Calculated properties

[DFT (r2SCAN)] PrNiGe3 in Cmmm, (131) surface (remark: on (131), C next to Ni and Pr, H to Ge, Ni and Pr): r2SCAN dissociative adsorption energy of CH4 (adjacent fragments) = 0.52 eV
[DFT (r2SCAN)] Sr3SiO5 (strontium oxyorthosilicate) in I4/mcm, (112) surface (remark: on (112), C next to Sr, H to O): r2SCAN dissociative adsorption energy of CH4 (adjacent fragments) = -0.23 eV
[DFT (r2SCAN)] LiZn2Ga in Pmmn, (001) surface (remark: on (001), C next to Li, H to Zn): r2SCAN dissociative adsorption energy of CH4 (adjacent fragments) = 1.49 eV
[DFT (r2SCAN)] Sc5Ge3 in P63/mcm, (10-12) surface (remark: on (10−12), nearest to Ge and Sc): r2SCAN dissociative adsorption energy of CH4 (adjacent fragments) = -0.29 eV
[DFT (r2SCAN)] EuCd in Pm-3m, (110) surface (remark: on (110), next to Cd and Eu): r2SCAN dissociative adsorption energy of CH4 (adjacent fragments) = 0.17 eV
[DFT (r2SCAN)] Cu2CdGeTe3Se in Cm, (010) surface (remark: on (010), C next to Cd and Cu, H to Cu and Te): r2SCAN dissociative adsorption energy of CH4 (adjacent fragments) = 1.16 eV
[DFT (r2SCAN)] YIr4B4 in P4_2/nmc, (001) surface (remark: on (001), nearest to Ir and Y): r2SCAN dissociative adsorption energy of CH4 (adjacent fragments) = 0.08 eV
[DFT (r2SCAN)] Hf3Ni3Sb4 in I-43d, (110) surface (remark: on (110), C next to Hf, H to Hf and Ni): r2SCAN dissociative adsorption energy of CH4 (adjacent fragments) = -0.31 eV